{"formula": "BaCu3Zn9", "sg": "C2/m", "xc": "r2SCAN", "energy width ΔE of the hyperbolic window [eV]": 0.00, "average interband ε₂ between 800 and 2500 nm": 57}
{"formula": "Ca2PdPt3As4", "sg": "P-4m2", "xc": "r2SCAN", "energy width ΔE of the hyperbolic window [eV]": 0.00, "average interband ε₂ between 800 and 2500 nm": 34}
{"formula": "SrMgPd5P2", "sg": "P4/mmm", "xc": "r2SCAN", "energy width ΔE of the hyperbolic window [eV]": 0.00, "average interband ε₂ between 800 and 2500 nm": 40}
{"formula": "Ca3AuZn2", "sg": "P4/mmm", "xc": "r2SCAN", "energy width ΔE of the hyperbolic window [eV]": 0.00, "average interband ε₂ between 800 and 2500 nm": 15}
{"formula": "TaW2Mo8", "sg": "C2/m", "xc": "r2SCAN", "energy width ΔE of the hyperbolic window [eV]": 0.00, "average interband ε₂ between 800 and 2500 nm": 28}
{"formula": "SrMg3", "sg": "R-3m", "xc": "r2SCAN", "energy width ΔE of the hyperbolic window [eV]": 0.00, "average interband ε₂ between 800 and 2500 nm": 37}
{"formula": "SrAu2Al2", "sg": "I4/mmm", "xc": "r2SCAN", "energy width ΔE of the hyperbolic window [eV]": 0.00, "average interband ε₂ between 800 and 2500 nm": 24}
{"formula": "MgZnGa6", "sg": "P4/mmm", "xc": "r2SCAN", "energy width ΔE of the hyperbolic window [eV]": 0.00, "average interband ε₂ between 800 and 2500 nm": 69}
{"formula": "Sr2Au4Zn3Ga", "sg": "P-4m2", "xc": "r2SCAN", "energy width ΔE of the hyperbolic window [eV]": 0.00, "average interband ε₂ between 800 and 2500 nm": 48}
{"formula": "TiMoAuAl", "sg": "Pmmm", "xc": "r2SCAN", "energy width ΔE of the hyperbolic window [eV]": 0.00, "average interband ε₂ between 800 and 2500 nm": 41}
{"formula": "HfCo2SiB", "sg": "I4mm", "xc": "r2SCAN", "energy width ΔE of the hyperbolic window [eV]": 0.00, "average interband ε₂ between 800 and 2500 nm": 31}
{"formula": "Sr2PdGa3", "sg": "Pmm2", "xc": "r2SCAN", "energy width ΔE of the hyperbolic window [eV]": 0.45, "average interband ε₂ between 800 and 2500 nm": 30}